DFT results

- free-standing (011) slab of polar orthorhombic (Pca21) Hf0.5Zr0.5O2 with 8 cation layers, polar axis c, Hf and Zr in alternate planes, with 1 × (3 O replaced by 2 N) on each face per 37 Å² cell: HSE06 on r2SCAN+rVV10 geometries (remark: not checked against measurements; the k-mesh can miss a band edge) ionisation energy (polarization's positive face) 5.37 eV, ionisation energy (polarization's negative face) 6.01 eV, electron affinity (polarization's positive face) 1.93 eV, electron affinity (polarization's negative face) 2.57 eV, computed band gap (counting any surface states) 3.44 eV
- free-standing HfO2 slab (parent phase: monoclinic P21/c, orientation: (-111), cation layers: 5), biaxially strained by +1.5%, no adsorbates: one-shot HSE06 on r2SCAN+rVV10 orbitals and geometries (remark: this method missed its lab check; the k-mesh can miss a band edge) ionisation energy (from the bulk band edge, mean of both faces) 7.90 eV
- free-standing (001) slab of polar orthorhombic (Pca21) ZrO2 with 12 cation layers, polarization along c, 1 F⁻ adsorbed on the positive surface and 1 O replaced by F on the negative surface per 27 Å² cell: r2SCAN+rVV10 (remark: the same calculation in HSE06 missed its lab check; the k-mesh can miss a band edge) ionisation energy (from the bulk band edge, polarization's positive face) 6.73 eV, ionisation energy (from the bulk band edge, polarization's negative face) 7.37 eV